We ran r²SCAN+rVV10 on Ti-alloyed polar Pca2₁ HfO$_{2}$ with Ti on 6.25% of cation sites ((111) thin film under +2% biaxial strain, one quasirandom Hf$_{30}$Ti$_{2}$O$_{64}$ supercell) and found that its mean Bader charge of Ti is 2.36 e, its mean Bader charge of Hf is 2.73 e and its mean Bader charge of O is -1.35 e.
We ran r²SCAN+rVV10 on antipolar orthorhombic (Pbca) Hf0.5Zr0.5O2 with Ti on 6.25% of the cation sites (clamped to the polar phase's (001) plane at -2% biaxial strain, in its own lowest orientation, one quasi-random Hf15Zr15Ti2O64 cell) and found that its mean Bader charge of Ti is 2.35 e, its mean Bader charge of Hf is 2.73 e, its mean Bader charge of Zr is 2.69 e and its mean Bader charge of O is -1.34 e.